DFT results

PBEsol+DMFT run on Fe6PtPdNi2 intermetallic (space group P4mm) finished: max. long-lived d moment (PM state) = 2.560 μB, maximum equal-time d-shell moment = 2.776 μB
SevenNet-l3i5 (machine-learned potential) run on Ba2ZrNbO6 (barium zirconium niobium oxide) (space group P4/mmm) finished: ΔEf = -2.98 eV/atom
GW (G₀W₀@r²SCAN) run on CSe2 (space group P42/mnm) finished: calculated minimum direct band gap = 4.492 eV
r²SCAN-L run on CrGa intermetallic (space group Pm-3m) finished: density of states within about 0.4 eV of the Fermi energy = 0.520 states/eV per atom, maximum local spin moment = 3.355 μB
PET-OMat-S (machine-learned potential) run on Cd2Si2PAs3 (space group P1) finished: V/N = 24.0 Å³ per atom
r2SCAN run on Ta2P2SO (space group P-1) finished: density of states within about 0.4 eV of the Fermi energy = 0.307 states/eV per atom
PBEsol run on Zn2AlBiO6 (zinc aluminum bismuth oxide) (space group R3) finished: energy at which optical absorption first reaches 10 per micrometre = 1.928 eV, reflectance at 589 nm = 27.31 %, index of refraction n for 589 nm light = 2.965, absorption index k at 589 nm = 0.771, index of refraction n for 193 nm light = 2.217, absorption index k at 193 nm = 0.703
SCAN run on chalcopyrite AgGaS2 (space group I-42d), ε_biax = +3.6% in the (100) plane finished: CBM effective mass = 0.16 m₀
PBEsol run on Ca2Au5Al2 (space group P4/mmm), -0.5% biaxial strain in the (100) plane finished: V/N = 19.7 Å³ per atom
HSE06 run on SiO2 (space group P6222) (remark: doubtful) finished: hole conductivity effective mass (directional harmonic mean) = 2.721 m₀
PBEsol run on NaIBr6 (space group P-1) finished: V/N = 37.5 Å³ per atom
r2SCAN run on Ti4Se3Te5, nanosheet, in the Zr4Se3Te5 lattice finished: mean nearest-neighbour distance = 2.684 Å, geometric thickness (center to center of the outermost atoms) = 3.339 Å, mean distance d_avg of the 6 nearest atoms from the Ti site = 2.747 Å